Calculated properties

| Formula | System | Method | Remark | Result |
|---|---|---|---|---|
| gaseous H3PO4 | name: phosphoric acid | ωB97M-V without VV10//ωB97X-D3(BJ) | - | dipole moment 0.46 D; mean static electronic polarizability 5.62 Å³ |
| SiMe3(OEt) adsorbed on Si(100)-(2×1), with one H on each dimer atom | molecular adsorption, coverage 0.85 nm⁻² | r²SCAN+rVV10 | not checked against measurements | adsorption energy (negative if bound) -0.39 eV |
| the reaction SiCH3* + H* → CH4* + Si* on Cu(111) | - | r²SCAN+rVV10//rev-vdW-DF2 | not checked against measurements | reaction energy (each species adsorbed separately) 0.62 eV |
| substrate-free HfO2 film 7 cation layers thick, cut parallel to the (201) plane of the antipolar Pbca crystal | orientation given in the axes of a 10.0 × 5.2 × 5.0 Å cell, both faces clean | r²SCAN+rVV10 | not checked against measurements | mean bond length of O bound to 2 cations (at the surface) 2.04 Å; mean Bader charge of O bound to 2 cations (at the surface) -1.32 e; mean bond length of O bound to 3 cations (at the surface) 2.12 Å; mean Bader charge of O bound to 3 cations (at the surface) -1.31 e |
| fluorinated α-Al2O3(1-102), with 8.2 terminal F and 8.2 bridging F per nm² | recoil ejection of AlF from the surface, kick along the outward normal to the group AlF as a whole with ligands that it shared with its neighbours, which has 5 Al-O and 2 F-Al bonds to the surface and whose Al lies 3.19 Å below the highest atom, 1.22 nm² cell at 0 K, one trajectory after a recoil of 21.16 eV | r²SCAN molecular dynamics | - | force pulling the AlF back (at 5.82 fs) 9.25 eV/Å; force pulling the AlF back (at 12.35 fs) 9.88 eV/Å; force pulling the AlF back (at 20 fs) 5.90 eV/Å; force pulling the AlF back (at 28.07 fs) 2.31 eV/Å; force pulling the AlF back (at 37.5 fs) 1.79 eV/Å; force pulling the AlF back (at 47.71 fs) 1.32 eV/Å |
| an isolated pair of neutral Ar and Lu atoms | lowest electronic state found, relative to the separate atoms | scalar-relativistic ωB97M-V | not checked against measurements | interaction energy (0.7 Å apart) 555.1 eV; interaction energy (0.8 Å apart) 342.4 eV; interaction energy (0.9 Å apart) 215.6 eV; interaction energy (1 Å apart) 139.9 eV; interaction energy (1.1 Å apart) 93.72 eV; interaction energy (1.2 Å apart) 63.87 eV |
| cyclo[C(CH2CH3)(O)CHCHCHCH]* → EtCp* + O* on Ir(211) | - | rev-vdW-DF2 | - | C-O distance in the transition state (breaking bond) 1.91 Å; magnitude of the transition state's imaginary frequency (rigid slab) 276 cm-1; net Bader charge on the adsorbate in the transition state -0.66 e; zero-point correction to the forward barrier -0.06 eV |
| Co substituting for Si at the Σ11 (113)[1-10] symmetric tilt grain boundary in fluorite CoSi2 | 1.07 solute atoms per nm² | PBEsol + Landauer transport | the same calculation in r2SCAN missed its lab check on pure metals' clean boundaries; what a magnetic solute adds depends strongly on the functional; the functionals differ on the solute's moment; may not be converged; its magnetic state is unsure | specific resistance of one spin channel alone (spin up) 3.26 fΩ m²; specific resistance of one spin channel alone (spin down) 3.26 fΩ m² |
| ZnMe2 adsorbed on bare Ge(100), with buckled dimers (p(2×2)) | molecular adsorption, coverage 0.78 nm⁻² | ωB97M-V//r²SCAN+rVV10 | the same calculation in r2SCAN+rVV10 missed its lab check; at best metastable, as a reacted form is lower in r2SCAN+rVV10 | adsorption energy (negative if bound) -0.78 eV |
| AlN (wurtzite), In content 33.3% of cation sites | 0 GPa, Al32In16N48 quasirandom supercell, single configuration | HSE06 hybrid DFT | the same calculation in r2SCAN+rVV10 missed its lab check | electromechanical coupling kt² 5.2 % |
| pair of neutral Fe and Xe atoms in vacuum | lowest state found, E(AB) − E(A) − E(B) | scalar-relativistic r²SCAN | not checked against measurements | interaction energy (0.3 Å apart) 8680.5 eV; interaction energy (0.35 Å apart) 5863.7 eV; interaction energy (0.4 Å apart) 4112.9 eV; interaction energy (0.45 Å apart) 2948.8 eV; interaction energy (0.5 Å apart) 2110.4 eV; interaction energy (0.6 Å apart) 1135.6 eV |
| pair of neutral Mn and Zn atoms in vacuum | lowest-energy electronic solution found, classical scattering integral over the repulsive part of the pair potential, energy as ECM | scalar-relativistic PBE0 | not checked against measurements | momentum-transfer cross section (at 100 eV) 3.50 Å²; momentum-transfer cross section (at 300 eV) 2.09 Å²; momentum-transfer cross section (at 1000 eV) 1.08 Å²; momentum-transfer cross section (at 3000 eV) 0.568 Å² |
| 180° domain wall on (11-20) in R3c LiNbO3 | Y wall, +1% biaxial strain perpendicular to the polar axis | r²SCAN+rVV10 | not checked against measurements | wall energy 166.6 mJ/m²; barrier for the whole wall to move one step 40.9 mJ/m²; field that removes the barrier for the whole wall to move at 0 K 3.5 MV/cm; change in polarization across the wall 161.7 μC/cm²; expansion across the wall -3 pm; largest Bloch-like polar displacement in the wall 0.03 Å |
| amorphous phase of SiO2 | reaction Si-O + H2 → Si-H + H-O of one molecule with one Si-O bond, a single 1.64 Å bond, picked for its low product energy, between the attacked Si (bound to 4 O) and the leaving O (bound to 2 Si, bond angle 157°) | r²SCAN+rVV10 | barely checked against measurements; a learned potential made the glass; probably about 0.2 eV too low, to judge by coupled cluster on molecules | transition-state energy (relative to the free gas and the empty glass) 2.32 eV; activation barrier (from the molecule's lowest state beside the bond) 2.22 eV |
| the aqueous reaction SiH2(CH3)(SiH2OH) + HF → SiH3(CH3) + SiH2F(OH) | undissociated molecules at 1 mol/L in pure water, no explicit solvent | ωB97M-V/SMD//B3LYP-D4 | checked against only a few measurements; the continuum hydrates HF too weakly | Gibbs energy of reaction at 25 °C -156.4 kJ/mol; electronic energy of reaction -150.9 kJ/mol |
| WC-type ZrTe | r2SCAN-relaxed structure | r²SCAN + Boltzmann transport with a constant mean free path | this method missed its lab check; its Fermi surface is small, so slight doping could change this greatly; a component's sign depends on the scattering that is assumed | ordinary weak-field Hall coefficient at 295 K (negative if electron-like) (field along a) 156 ×10⁻¹⁰ m³/C; ordinary weak-field Hall coefficient at 295 K (negative if electron-like) (field along c) -2.28 ×10⁻¹⁰ m³/C; ordinary weak-field Hall coefficient at 295 K (negative if electron-like) (averaged over directions) 103 ×10⁻¹⁰ m³/C |